Simulation summary

DFT-r2SCAN predicts that MgNi4Ga3 (R-3m, #166) has a cell length a of 4.106 angstrom, a lattice parameter c of 20.12 angstrom, a ρ_calc of 7.941 g/cm^3, an average nearest-neighbour interatomic distance of 2.449 angstrom, a minimum distance from Ga to its nearest neighbors of 2.384 angstrom and a maximum first-shell Ga–neighbour separation r_max of 2.953 angstrom.

DFT-r2SCAN gives Pt3CuGe6 (R-3m, #166) (+3% [0001] uniaxial strain) a cell length a of 4.039 angstrom, a lattice parameter c of 37.62 angstrom, a ρ_calc of 10.17 g/cm^3, an average nearest-neighbour interatomic distance of 2.565 angstrom, a minimum distance from Pt to its nearest neighbors of 2.515 angstrom and a maximum first-shell Pt–neighbour separation r_max of 2.738 angstrom.

DFT-r2SCAN predicts that Ir2CoPdSi2 (P3m1, #156) has a cell length a of 4.038 angstrom, a lattice parameter c of 11.18 angstrom, a ρ_calc of 12.74 g/cm^3, an average nearest-neighbour interatomic distance of 2.439 angstrom, a minimum distance from Co to its nearest neighbors of 2.342 angstrom and a maximum first-shell Co–neighbour separation r_max of 2.883 angstrom.

DFT-PBEsol predicts that FeCoNi3 (Cmcm) has a cell length a of 3.519 angstrom, a b-axis lattice constant of 17.29 angstrom, a lattice parameter c of 3.468 angstrom, a ρ_calc of 9.156 g/cm^3 and an average nearest-neighbour interatomic distance of 2.442 angstrom.

r²SCAN+rVV10 gives CrS2 (R3m, #160) a cell length a of 3.038 angstrom, a lattice parameter c of 18.25 angstrom, a ρ_calc of 3.966 g/cm^3 and an average nearest-neighbour interatomic distance of 2.280 angstrom.

DFT-r2SCAN predicts that Ta5Al (C2/m, #12) (P = 6 GPa) has a cell length a of 10.24 angstrom, a b-axis lattice constant of 3.448 angstrom, a lattice parameter c of 6.119 angstrom, a ρ_calc of 14.97 g/cm^3, an average nearest-neighbour interatomic distance of 2.809 angstrom and a minimum distance from Al to its nearest neighbors of 2.805 angstrom.

DFT-HSE06 gives Cs2HfBr5I (I4mm, #107) (+1% (110) biaxial strain) a cell length a of 7.993 angstrom, a lattice parameter c of 11.40 angstrom, a ρ_calc of 4.427 g/cm^3, an average nearest-neighbour interatomic distance of 2.942 angstrom, a minimum distance from Cs to its nearest neighbors of 3.997 angstrom and a maximum first-shell Cs–neighbour separation r_max of 4.045 angstrom.

DFT-r2SCAN predicts that CuTa2O6 (Cmmm) has a cell length a of 6.583 angstrom, a b-axis lattice constant of 6.876 angstrom, a lattice parameter c of 9.179 angstrom, a ρ_calc of 8.335 g/cm^3 and an average nearest-neighbour interatomic distance of 1.951 angstrom.